First-principles data

compound & space group & case & functional & remark & fault energy [mJ/m²] \\
\hline
Si & Fd-3m & three-layer (111) twin lamella, both faces together & HSE06 on r2SCAN geometries & not checked against measurements & 38.8 \\